Computed values

1. LaNi2 (P6/mmm, hexagonal): DFT-PBE maximum local moment m_max 0.12 μB, magnetization 0.04 T, unsigned degree of spin polarisation at EF 18 %, E(lowest non-FM order) − E(FM) 0.0 meV per magnetic atom